tetragonal NbTi₇N₈SBr₇ (P4mm, tetragonal); r²SCAN; net magnetic moment μ 0.00 μ_B/atom
BaThP2 (R-3m); r²SCAN; net magnetic moment μ 0.00 μ_B/atom
tetragonal Al₄Mn₄Si₃ (I4/mmm, tetragonal); r²SCAN; net magnetic moment μ 0.00 μ_B/atom
tetragonal La₂PbTe₄ (I4̄2d, tetragonal); optB86b-vdW; net magnetic moment μ 0.00 μ_B/atom
cubic Co₂₀CrTa₂B₆ (Fm3̄m, cubic); r²SCAN (remark: the magnetic order is undecided); net magnetic moment μ 0.62 μ_B/atom
orthorhombic ZnCl₂ (Ibam, orthorhombic); HSE06+D3; net magnetic moment μ 0.00 μ_B/atom
orthorhombic PbZn₆Nd₂Ge₂ (Amm2, orthorhombic); r²SCAN (remark: 4f moments left out); net magnetic moment μ 0.00 μ_B/atom
tetragonal Nb₃TiAg₈Sr₃O₁₃ (P4/nmm, tetragonal); r2SCAN+rVV10; net magnetic moment μ 0.00 μ_B/atom
rhombohedral Si₃C₂ (R3m, rhombohedral); r2SCAN+rVV10; net magnetic moment μ 0.00 μ_B/atom
Bi3Ti3O11 (Pn-3); r²SCAN; net magnetic moment μ 0.00 μ_B/atom
monoclinic Y₄Ba₄K₈Se₁₁SI₃Br (P2₁/m, monoclinic); r²SCAN; net magnetic moment μ 0.00 μ_B/atom
cubic IrLaCa₃ (Pm3̄m, cubic); r²SCAN (remark: the magnetic order is undecided); net magnetic moment μ 0.03 μ_B/atom
CaPb5 (P-3m1); r²SCAN; net magnetic moment μ 0.00 μ_B/atom
orthorhombic GaK₃I₆ (Cmc2₁, orthorhombic); r²SCAN; net magnetic moment μ 0.00 μ_B/atom
PaBeCSb (P4/nmm); r²SCAN; net magnetic moment μ 0.00 μ_B/atom
hexagonal AlScO₃ (P6₃/mmc, hexagonal); r²SCAN; net magnetic moment μ 0.00 μ_B/atom